## B-Ta2O5 (space group C2/c), interstitial Ag
DFT (r2SCAN) results
Bader charge of the Ag atom in charge state +5: 1.55 e
Bader charge of the Ag atom in charge state +4: 1.38 e
Bader charge of the Ag atom in charge state +2: 0.99 e
Bader charge of the Ag atom in charge state +1: 0.68 e

## a-SiO2 functionalized with OH at 4.1 groups/nm², C atom (in C6H15O3Si; bonded to 3 H and C; one of 3 alike) of the adsorbed product of the step O-H* + Si(OEt)4 → O-Si(OEt)3* + EtOH, adsorbate coverage of 0.69 per nm²
r²SCAN ΔSCF on r²SCAN+rVV10 geometries results
remark: its lab check passed, but had no case like this; one small patch, and a learned potential made the glass; the surface is metastable, as it has a lower form; the product may have lower forms
C 1s BE (vs. E_vac of the adsorbate-free surface, one-point calibration to experiment): 290.31 eV

## Cu2O(100) with 5.6 bridging OH/nm² (model of native copper oxide), bis(ethylcyclopentadienyl)ruthenium adsorbed on a full inhibitor layer of aniline (bound by aniline + OH* → C6H6N* + H2O; 4.2 per nm²), less one molecule per cell,, A = 1.43 nm² per cell
transition-state theory on optB88-vdW//r²SCAN+rVV10 results
remark: not checked against measurements; with estimated vibrations
activation energy of non-dissociative desorption at 250 °C (Arrhenius): 0.88 eV
log10 of the rate constant for non-dissociative desorption in s⁻¹ at 150 °C: 7.7
log10 of the rate constant for non-dissociative desorption in s⁻¹ at 250 °C: 9.7
log10 of the rate constant for non-dissociative desorption in s⁻¹ at 350 °C: 11.1

## SiO2 on Si(001), model 3, Si dangling bond (backed by three Si, a model of the Pb1 centre) with added H near the interface, z = 1.1 Å into Si, with z = 0 at interface 1
HISS results
remark: one site in one model; a lower structure may be missing; the same calculation in HSE06 missed its lab check
passivation reaction energy referenced to molecular H2 (EF at Si mid-gap, negative = exothermic): -1.12 eV

## low-density amorphous InGaZnO4 (5.24 g/cm³), 9 O atoms (those within 4 Å of the defect) at interstitial H (charge -1; as H on metal; nearest metals Zn at 1.7 Å, Zn at 1.8 Å, In at 3.1 Å, In at 3.4 Å and Zn at 3.7 Å)
DFT (r2SCAN) results
remark: not checked against measurements; a learned potential made the glass; the structure isn't a minimum in HSE06; usually not the lowest form at this charge; includes a lasting rearrangement of the glass; without the cell's charged background, about 0.2 eV higher per unit of positive charge
average initial-state O 1s core-level binding energy shift relative to the same atoms in the defect-free structure: 0.02 eV

## PtTe (space group R-3m), r2SCAN structure
DFT (r2SCAN) results
remark: without dispersion, so weakly bound layers or chains may lie too far apart
resistivity–mean free path product for transport along a, constant-λ approximation: 10.4 ×10⁻¹⁶ Ω m²
ρλ along the c axis at constant λ: 19.0 ×10⁻¹⁶ Ω m²
ρ×λ figure of merit (constant mean free path, from the isotropic average of the conductivity tensor): 12.3 ×10⁻¹⁶ Ω m²

## the reaction MoOCl4* → MoCl4* + O* on Mo(110) precovered with 23.2 B per nm², 1.12 nm² cell
harmonic transition-state theory on r²SCAN+rVV10//rev-vdW-DF2 results
remark: the same calculation in rev-vdW-DF2 missed its lab check on clean surfaces' barriers; an adsorbed state may be short-lived; an earlier saddle may be higher; may be too fast, as any rise to the separated fragments isn't counted
log10 of the forward rate constant in s⁻¹ at 200 °C: 3.0
log10 of the forward rate constant in s⁻¹ at 300 °C: 4.8
log10 of the forward rate constant in s⁻¹ at 400 °C: 6.1

## gas-phase dissociation Si(NMe2)3(OiPr) → Si(NMe2)2(OiPr) + NMe2
PBE0-D3(BJ)//ωB97X-D3(BJ) results
remark: not checked against measurements
BDE at 0 K: 4.06 eV

## alpha-Ga2O3 (space group R-3c), P on O's site, charge -1, no free-carrier scattering, 1e20 defects/cm³
r²SCAN + T-matrix and Boltzmann transport results
remark: this method missed its lab check on dopants that give free carriers
mean rate of pure mass-difference scattering of phonons by defects at 1.5 THz: 0.010 ns⁻¹
mean rate of pure mass-difference scattering of phonons by defects at 2 THz: 0.032 ns⁻¹
mean rate of pure mass-difference scattering of phonons by defects at 3 THz: 0.16 ns⁻¹
mean rate of pure mass-difference scattering of phonons by defects at 4 THz: 0.42 ns⁻¹
mean rate of pure mass-difference scattering of phonons by defects at 6 THz: 0.46 ns⁻¹
mean rate of pure mass-difference scattering of phonons by defects at 8 THz: 12 ns⁻¹

## wurtzite Al0.67Sc0.33N containing 8.33 at.% yttrium relative to total cations, (0001) epitaxial film, -2% biaxial strain, alloy modeled by one Al28Sc16Y4N48 SQS
DFT (r2SCAN) results
remark: not checked against measurements
c-axis longitudinal acoustic velocity with piezoelectric stiffening: 8.63 km/s

## wurtzite GaN (space group P63mc), W_i center, spin-polarized, total moment 0 μB at charge state +4 and 1 μB at charge state +3, not the lowest-energy structure but a metastable one at charge state +3
DD-r²SCAN + one-dimensional multiphonon theory with HSE06 coupling results
remark: the carrier changes its orbital on the way; from an extrapolated curve; other routes probably dominate; such values missed their lab check badly, and real capture can be far faster
electron capture cross section by direct multiphonon emission at room temperature for the defect in charge state +4: 5.8e-17 cm²

## titanium silicide TiSi (space group Pnma), antisite mixing between the sublattices, chemical long-range order 0.75 on a scale from 0 for random to 1 for ordered
LDA on PBEsol geometries results
remark: run without spin, though such a defect may be magnetic; the lattice partly rebuilt itself on relaxing; a cell changed shape, which a film might not allow
Fermi-level DOS per atom: 0.63 states/(eV atom)
E − E_perfect per atom: 0.289 eV/atom